First-principles data

Calculations on cleavage fracture on a (001) plane decorated with Nb_Mo substitutional defects in molybdenum disilicide in #139 (C11b structure with 2.44 Nb atoms per nm² (equivalently 1 per 4 2D primitive cells), neutral cell, separation between planes 1.33 Å apart, both cleavage faces terminated by Si) with r²SCAN+rVV10 on r²SCAN geometries (remark: not checked against measurements) yield a change in the relaxed work of separation per Nb atom (its segregation energy from the crystal to the new surface, negative if it embrittles) of -0.43 eV, a relative change in the relaxed work of separation (from the pure crystal's) of -3.1 % and a relaxed work of separation (both faces together) of 5.31 J/m².